First-principles data

Cs2Fe2O3Se in R32 was studied in r²SCAN, where its mass per unit volume equals 4.59 g cm⁻³, its formation energy with respect to competing phases equals 10 meV atom⁻¹ and its cohesive energy Ec equals 4.29 eV atom⁻¹.